Simulation summary

DFT-LDA gives AlBAs<sub>2</sub> (P-6m2) (remark: without LO-TO splitting) a top zone-centre optical mode of 580 cm⁻¹.

DFT (PBE) gives a freestanding sheet of Ge<sub>2</sub>NCl (isotropic in-plane strain of -1%) an ionization energy of 4.7 eV.